harmonic transition-state theory on rev-vdW-DF2 gives the reaction NH* → H* + N* on Rh(111) precovered with 13.9 F per nm² (1.01 nm² cell) (remark: this method missed its lab check on clean surfaces' barriers) a base-10 logarithm of the forward reaction rate constant in s⁻¹ at 200 °C of -6.4, a base-10 logarithm of the forward reaction rate constant in s⁻¹ at 300 °C of -2.9 and a base-10 logarithm of the forward reaction rate constant in s⁻¹ at 400 °C of -0.5.
harmonic transition-state theory on r2SCAN+rVV10//rev-vdW-DF2 gives MoO2I2(a) → MoO2I(a) + I(a) on the Mo(110) facet (remark: the same calculation in rev-vdW-DF2 missed its lab check on barriers; it probably has a faster way to split) a base-10 logarithm of the forward reaction rate constant in s⁻¹ at 200 °C of 8.6, a base-10 logarithm of the forward reaction rate constant in s⁻¹ at 300 °C of 9.3, a base-10 logarithm of the forward reaction rate constant in s⁻¹ at 400 °C of 9.8 and a log10 of the reactive sticking probability at 300 °C of 0.0.
harmonic transition-state theory on r2SCAN+rVV10//rev-vdW-DF2 gives the reaction Ru(cyclo[C(CHCH3)CHCHCHCHCH])(chd)* → Ru(chd)* + cyclo[C(CHCH3)CHCHCHCHCH]* on Ru(10-11) (chd: 1,3-cyclohexadiene) (remark: the same calculation in rev-vdW-DF2 missed its lab check on barriers; no saddle, and the path may rise further) a base-10 logarithm of the forward reaction rate constant in s⁻¹ at 200 °C of 10.8, a base-10 logarithm of the forward reaction rate constant in s⁻¹ at 300 °C of 11.1, a base-10 logarithm of the forward reaction rate constant in s⁻¹ at 400 °C of 11.3 and a log10 k_b (s⁻¹ per site, unit coverages) at 300 °C of 7.9.
harmonic transition-state theory on rev-vdW-DF2 predicts that the decomposition of adsorbed hexafluoroacetylacetonate to adsorbed CF3C(O)CC(CF3)O and adsorbed H on Ir(211) (hfac: hexafluoroacetylacetonate) (remark: this method missed its lab check on barriers) has a base-10 logarithm of the forward reaction rate constant in s⁻¹ at 200 °C of 5.7, a base-10 logarithm of the forward reaction rate constant in s⁻¹ at 300 °C of 7.0, a base-10 logarithm of the forward reaction rate constant in s⁻¹ at 400 °C of 7.9 and a log10 k_b (s⁻¹ per site, unit coverages) at 300 °C of 3.8.
harmonic transition-state theory on rev-vdW-DF2 predicts that CH3N(CH2)CHCHN(CH3)CH3_ad → CH3N(CH2)CHCHN(CH2)CH3_ad + H_ad on δ-Ni2Si (100) (Ni-terminated, axes b < a < c) (remark: this method missed its lab check on barriers) has a base-10 logarithm of the forward reaction rate constant in s⁻¹ at 200 °C of 7.4, a base-10 logarithm of the forward reaction rate constant in s⁻¹ at 300 °C of 8.4, a base-10 logarithm of the forward reaction rate constant in s⁻¹ at 400 °C of 9.0 and a log10 k_b (s⁻¹ per site, unit coverages) at 300 °C of 8.3.
harmonic transition-state theory on optB88-vdW//rev-vdW-DF2 gives the reaction AlH(N(CH3)2)2* → Al(N(CH3)2)2* + H* on Al-terminated θ-CuAl2(001) (remark: the same calculation in rev-vdW-DF2 missed its lab check on barriers) a base-10 logarithm of the forward reaction rate constant in s⁻¹ at 200 °C of 6.1, a base-10 logarithm of the forward reaction rate constant in s⁻¹ at 300 °C of 7.5, a base-10 logarithm of the forward reaction rate constant in s⁻¹ at 400 °C of 8.6, a log10 k_b (s⁻¹ per site, unit coverages) at 300 °C of 9.8 and a log10 of the reactive sticking probability at 300 °C of 0.0.